Computed values

According to rVV10, Sr4Cd3Ga (Pmm2) has an average DOS within approximately ±0.2 eV of the Fermi level of 0.931 states/eV per atom.